Calculated properties

H2Se adsorbed on single-layer MoS2 without a substrate, adsorbed without dissociation, 0.72/nm² | r2SCAN+rVV10 (remark: not checked against measurements) | binding energy to the surface (negative if bound) -0.19 eV
O3 adsorbed at the fluorinated (0001) face of α-Al2O3, 15.3 bridging F per square nanometre, adsorbed without dissociation, 0.73/nm² | RPBE-D3//r2SCAN+rVV10 (remark: not checked against measurements) | binding energy to the surface (negative if bound) -0.12 eV
1,3-butadiene adsorbed on α-cristobalite SiO2(101) with 4.9 single silanols per nm², adsorbed without dissociation, 0.61/nm² | r2SCAN+rVV10 (remark: this method missed its lab check) | binding energy to the surface (negative if bound) -0.48 eV
thiophene adsorbed on bare CoSi2(111), ending in a Si-Co-Si trilayer, coverage 0.91 per nm², intact | vdW-DF2 (remark: not checked against measurements) | binding energy to the surface (negative if bound) -0.15 eV
SiH(NMe2)3 adsorbed on Si(110), with one H on each top Si atom, adsorbed without dissociation, 0.80/nm² | ωB97M-V//r2SCAN+rVV10 (remark: not checked against measurements) | binding energy to the surface (negative if bound) -0.64 eV
InMe3 adsorbed on 4H-SiC(0001), with one H on each top Si atom, coverage 1.02 per nm², intact | ωB97M-V//r2SCAN+rVV10 (remark: not checked against measurements) | binding energy to the surface (negative if bound) -0.48 eV
SiH4/RuO2(110) adsorption system with a bare substrate, adsorbed without dissociation, 0.85/nm² | vdW-DF2 (remark: the same calculation in r2SCAN+rVV10 missed its lab check; at best metastable, as a reacted form is lower in r2SCAN+rVV10) | binding energy to the surface (negative if bound) -0.26 eV
octafluorocyclobutane adsorbed on a free sheet of graphene, coverage 0.77 per nm², intact | rev-vdW-DF2//r2SCAN+rVV10 (remark: not checked against measurements) | binding energy to the surface (negative if bound) -0.28 eV